crystal, symmetry, system, method, remark, CBM effective mass [m₀]
C₁₂H₂₈NiP₂Se₄, "P2₁/c, monoclinic", -, LDA, -, 2.16
lithium potassium tungstate, "I4̄, tetragonal", -, HSE03, -, 0.74
C₈H₄N₂, "P2₁/c, monoclinic", -, rVV10, -, 2.38
Al2B4As3PSb2, Cm, +1.5% uniaxial strain along [010], HSE06, -, 0.31
potassium hexabromotellurate, "I4/m, tetragonal", -, r2SCAN, -, 0.64
anticotunnite lithium oxide, -, -0.75% [001] uniaxial strain, r2SCAN, doubtful: the differences between the cells may be largely numerical noise or rounding, 0.83
LiAg₂NbSe₄, "P4̄2m, tetragonal", -, AM05, -, 1.19
GaAl₄As₄Sb, "Imm2, orthorhombic", -1.5% (001) biaxial strain, r2SCAN, doubtful, 0.35
LaYScAlO₆, "R3, rhombohedral", -1.5% [112̄0] uniaxial strain, r2SCAN, doubtful, 3.24
Ca₂ZnWO₆, "I4/m, tetragonal", -, rSCAN, doubtful, 2.24
Pb₃Sn₂Se₂Te₃, "C2/m, monoclinic", -, r2SCAN, doubtful, 0.14
Sr2AlNbO6, Fm-3m, "+3% biaxial strain in the (001) plane, other dimensions held", HSE06, -, 0.96